First-principles data

rigid-ion Morse (force field) run on GeO8Si3 [Immm] finished: energy of mixing ΔE_mix (reference states: SiO2 and GeO2, both in space group P42/mnm) = 13.33 meV/atom